O3-NaTiS2, neutral Na interstitial (Na_i), 28-atom host supercell, chemical potentials taken from the elemental phases by PET-MAD-S 1.6 (machine-learned potential) => formation energy 1.74 eV
hafnium zirconium titanium nitride HfZrTi6N8 (Fmmm) by PET-OMat-S (machine-learned potential) => transverse speed of sound in a polycrystal 4.651 km/s, elastic Debye temperature 707.8 K
GeBiSbTe4 (Cm) by rev-vdW-DF2 => volume 32.5 Å³/atom
Sc-Zr-Zn compound ScZr4Zn5 (P4/mmm), neutral antisite Zn on the Zr sublattice (Zn_Zr) (site 2 of 2), 40-atom host supercell, chemical potentials taken from the elemental phases by PBEsol => formation energy 0.61 eV